Computed values

[r2SCAN ΔSCF on r2SCAN+rVV10 geometries] dried a-SiO2 slab with a free OH coverage of 1.4 nm⁻² and strained Si exposed at the surface, C atom (bonded to H and 2 C; one of 5 alike) of intact adsorbed SiPh(OMe)3, coverage 0.69 × 10¹⁴ cm⁻² (remark: its lab check passed, but had no case like this; one small patch, and a learned potential made the glass; the surface is metastable, as it has a lower form; at best metastable, as a reacted form is lower): C 1s BE (vs. E_vac of the adsorbate-free surface, one-point calibration to experiment) = 290.88 eV
[DFT (r2SCAN)] amorphous indium gallium zinc oxide with an atomic ratio of In:Ga:Zn = 10:1:1, In atom (with a share of the trapped electrons; neighbours O at 2.15, 2.17 and 2.22 Å; nearest metal In at 2.98 Å; 1.74 Å from the defect) at an O vacancy holding one H (charge -1; as H on metal; the missing O was bonded to 4 In; nearest metals In at 1.7 Å, In at 1.9 Å, In at 2.6 Å, In at 2.6 Å and In at 4.0 Å) (remark: not checked against measurements; a learned potential made the glass; it may ionize in a larger cell; metals trap two of the electrons, and in HSE06 such forms are almost never as stable as charge +1; without the cell's charged background, about 0.2 eV higher per unit of positive charge; with the core hole its sign may differ): initial-state In 1s core-level shift (CLS) from the mean In binding energy in the defect-free film = 0.47 eV, In 1s BE shift (initial state only, same atom, defective minus pristine) = -0.28 eV
[DFT-PBEsol] a-InGaZnO4 surface at a coverage of 6.9 OH/nm², band of the bend of OH bonded to Ga and In (the 3rd highest in wavenumber of 3 such; 2 modes per cell) at the reacting site before the step O-H* + AlMe3 → O-AlMe2* + CH4, 1.2 nm² surface cell (remark: not checked against measurements; one small patch, and a learned potential made the glass): IR intensity per cell with the field normal to the surface = 9.6 km/mol
[RPBE on r2SCAN geometries] iridium dioxide (IrO2) in #136, vacancy-assisted bismuth migration, replacing iridium, with an iridium-site vacancy as its partner (remark: not checked against measurements): solute–vacancy binding energy (positive = attractive) = 0.41 eV
[optB88-vdW//rev-vdW-DF2] CH3CH(CH3)OH adsorbed on Ir(111) precovered with 7.8 Cl per nm², 1.03 nm² cell (remark: the same calculation in rev-vdW-DF2 missed its lab check on clean surfaces; the layer rearranges into a higher form than its reference, and a lower one may exist; the search may have missed a lower arrangement of the layer): adsorption energy, with more negative values meaning stronger binding = -0.66 eV, weakening of adsorption relative to the clean surface (positive if weaker) = 0.26 eV
[ωB97M(2) with measured sublimation enthalpies and rev-vdW-DF2's formation energy of the solid] reaction TiF4(g) + 7/2 SiHCl3(g) + 4 H2(g) → TiSi2(s) + SiHF3(g) + 1/2 SiF2(g) + 21/2 HCl(g) (remark: the same calculation in ωB97M-V missed its lab check): ΔH(298 K) of reaction = 6.83 eV
[rev-vdW-DF2] surface reaction BH3_ads → BH2_ads + H_ads on Ru(0001) with 11.8 × 10¹⁴ cm⁻² of preadsorbed F, supercell area of 1.02 nm² (remark: this method missed its lab check on clean surfaces' barriers; the barrier may be too high, as the path starts above the reactants' lowest state): reverse activation barrier from the separately adsorbed products = 0.93 eV
[r2SCAN on r2SCAN+rVV10 geometries] a-GeS2, reaction S-S + NH3 → S-NH2 + H-S of one molecule with one S-S bond, mean value for 3 representative bonds (remark: barely checked against measurements; a learned potential made the glass; probably about 0.2 eV too low, to judge by coupled cluster on molecules; many such bonds gave no path; at some sites it includes a lasting rearrangement of the glass): ΔE‡ (relative to the separated gas molecule and glass) = 2.06 eV
[DFT-PBEsol] P42/nmc La:HfO2 (12.5% La on the cation sublattice, 3.12% compensating V_O on the O sublattice, dopants filling adjacent (010) cation planes in sequence, indexed in the polar-phase cell), Hf28La4O62 cell at its equilibrium lattice parameters (remark: the same calculation in r2SCAN+rVV10 missed its lab check; the tetragonal cell is distorted, and is tetragonal only on average): direction-averaged clamped-strain static permittivity = 30.8, smallest principal value of ε_r^S (static) = 28.7, second-largest principal static permittivity at constant strain = 30.2, maximum principal value of the clamped static dielectric tensor (constant strain) = 33.4
[DFT (r2SCAN)] barium and tantalum co-doped Hf0.5Zr0.5O2, monoclinic P21/c polymorph, 3.12% and 6.25% of cation sites respectively, fully relaxed Zr15Hf14Ta2BaO64 supercell, one special quasi-random structure (remark: not checked against measurements): mean electronic dielectric constant = 4.77
[r2SCAN+rVV10] perovskite SrTiO3:Ca,Hf (4 Ca_Sr + 4 Hf_Ti per 8 f.u.), one SQS realization, zero-stress geometry, s.g. P1 (remark: not checked against measurements): O-projected weight of the valence band edge = 0.96, Ti weight at the conduction band minimum (CBM) = 0.85, Hf weight at the conduction band minimum (CBM) = 0.07, O weight at the conduction band minimum (CBM) = 0.06
[LC-ωPBE-D3(BJ)/SMD//B3LYP-D4 with no outer waters] aqueous conversion of [Cr(C3H2O4)(OH)(H2O)3] (octahedral, quartet, ligand bound by 2 carboxyl O) to [Cr(C3H2O4)(OH)(H2O)4] (octahedral, quartet, ligand bound by 1 carboxyl O), balanced by liquid water; ligand, in any protonation state: malonate (remark: not checked against measurements): Gibbs energy change under standard-state conditions at 25 °C = 39.8 kJ mol⁻¹